Simulation summary

IrMgAgF6 (No. 163), absolute temperature 600 K | r2SCAN meta-GGA | lattice thermal conductivity: 1.1 W/(m K) | isotopically pure lattice thermal conductivity: 1.1 W/(m K) | lattice thermal conductivity in 100 nm grains: 1.0 W/(m K) | lattice thermal diffusivity: 0.39 mm²/s | isochoric heat capacity: 2.80 MJ/(m³ K) | heat capacity weighted anharmonic linewidth percent of frequency: 7.6
ZnCu2O3 (No. 59) | r2SCAN meta-GGA | highest phonon frequency: 580 cm-1 | highest longitudinal phonon frequency at gamma: 580 cm-1 | mean phonon frequency: 302 cm-1 | Debye temperature of the mean phonon frequency: 579 K | widest phonon gap: 0 cm-1 | zero point energy: 56.1 meV/atom